Computed values

MgHf₂Ni₉ in P4/mmm | r²SCAN | density of states within about 0.4 eV of the Fermi level 0.574 states/eV per atom | spin polarisation near the Fermi level -38.19 % | largest spin moment on one atom 0.498 μB
TaVSi₆C₈ in Pm | r²SCAN | density of states within about 0.4 eV of the Fermi level 0.191 states/eV per atom | spin polarisation near the Fermi level 3.51 % | largest spin moment on one atom 0.782 μB
Ti₂FePtNi₄Pd₄ in P1, in the Mn₂FePtNi₄Pd₄ lattice | r²SCAN | density of states within about 0.4 eV of the Fermi level 0.472 states/eV per atom | spin polarisation near the Fermi level -45.34 % | largest spin moment on one atom 3.442 μB
Sn₃GeSi₈ in Cm, [001] axis strained by -2.25%, remaining dimensions unchanged | GGA-PBEsol | density of states within about 0.4 eV of the Fermi level 0.120 states/eV per atom | energy relative to the unstrained cell 4.224 meV/atom | uniaxial stress, positive in tension -2.411 GPa
TiMoIrO₉ in P4mm | GGA-PBEsol | density of states within about 0.4 eV of the Fermi level 0.439 states/eV per atom | spin polarisation near the Fermi level 15.42 % | largest spin moment on one atom 0.256 μB
CaFeNiSi₂ in F222 | r²SCAN | density of states within about 0.4 eV of the Fermi level 0.501 states/eV per atom | energy relative to the I-4m2 order -1.258 meV/atom
Ti₄Nb₄Ta₄CoCu₃ in P4̄3m | r²SCAN | density of states within about 0.4 eV of the Fermi level 0.911 states/eV per atom | spin polarisation near the Fermi level 1.55 % | largest spin moment on one atom 1.539 μB
Mg₂Si in Pnma, under an applied pressure of 12 GPa | PBEsol+D3(BJ) | density of states within about 0.4 eV of the Fermi level 0.204 states/eV per atom
Ba₃Cu₄Sb₄ in C2/m, under an applied pressure of 8 GPa | r²SCAN | density of states within about 0.4 eV of the Fermi level 0.211 states/eV per atom
Mo3VTe8 in Pmm2 | HSE | density of states within about 0.4 eV of the Fermi level 0.242 states/eV per atom | spin polarisation near the Fermi level -12.19 % | largest spin moment on one atom 1.693 μB
Co₂PtNi₂Al₅ in I4mm | GGA-PBEsol | density of states within about 0.4 eV of the Fermi level 0.550 states/eV per atom | spin polarisation near the Fermi level -0.42 % | largest spin moment on one atom 0.129 μB | energy relative to the P4mm order with 9% unlike pairs 13.68 meV/atom
Ni4CuAgIn6 in P2/m | MGGAC | density of states within about 0.4 eV of the Fermi level 0.426 states/eV per atom
Co3RuNi4Si4 in P-1 | GGA-PBEsol | density of states within about 0.4 eV of the Fermi level 0.778 states/eV per atom
Al₃B₃Sb₄As₂ in P3m1, -2.4% (0001) biaxial strain, out-of-plane dimension fixed | DFT-LDA | density of states within about 0.4 eV of the Fermi level 0.141 states/eV per atom
W₁₈O₄₉ in P2/m, ε_biax = +1.5% in the (001) plane | r²SCAN | density of states within about 0.4 eV of the Fermi level 0.192 states/eV per atom | mean in-plane stress, positive in tension 7.110 GPa
RhPdIn2 in Pm-3m | GGA-PBEsol | density of states within about 0.4 eV of the Fermi level 0.507 states/eV per atom